C11H12N2OS (P-1) by r2SCAN+rVV10 => calculated least direct gap 3.53 eV
Cs$_2$LaMg$_3$F$_{12}$ (R$\bar{3}$m) by r2SCAN => calculated whole band gap of the insulating spin 7.13 eV
Na2ICl (R-3m) by r2SCAN+SOC => r2SCAN gap with the coupling 3.55 eV
Ag3CoBr2Cl6 (P-1) by r2SCAN+U => net magnetic moment 0.32 μB per atom
AgCu$_2$TaS$_4$ (P$\bar{4}$2m) by r2SCAN+SOC => valence spin splitting 0.00 meV, valence spin splitting coefficient α 0.08 eV Å, conduction spin splitting 18 meV, conduction spin splitting coefficient α 0.28 eV Å
Y$_2$Au$_5$Al$_3$ (Cmc2$_1$) by r2SCAN => formation energy -0.71 eV per atom
RbCo2SbCl8 (R-3) by r2SCAN+U+rVV10 => quadrupole coupling size (Co) 8.81 MHz, highest NQR line (Co) 1.89 MHz, field gradient Vzz (Sb) -0.51 ×10²¹ V/m², field gradient's asymmetry (Sb) 0.00, quadrupole coupling size (Sb) 6.66 MHz, highest NQR line (Sb) 2.00 MHz
CrNiPt$_6$ (P4/mmm) by r2SCAN => resistivity times mean free path along worst axis 6.15 ×10⁻¹⁶ Ω m²
Ti3AgN (Cmcm) by r2SCAN => nearest neighbours (Ti–N) 2.05 Å, nearest neighbours (Ti–Ag) 2.75 Å
Y$_5$Sb$_4$S (I4/m) by r2SCAN+rVV10 => calculated band gap with spin-orbit coupling 0.00 eV
Ba$_2$TbO$_3$Cl (P4/nmm) by r2SCAN => nearest neighbours (Tb–O) 2.16 Å, nearest neighbours (Ba–O) 2.49 Å, nearest neighbours (Tb–Cl) 3.07 Å
Ti2Ta4W3 (P-3m1) by r2SCAN => net magnetic moment 0.00 μB per atom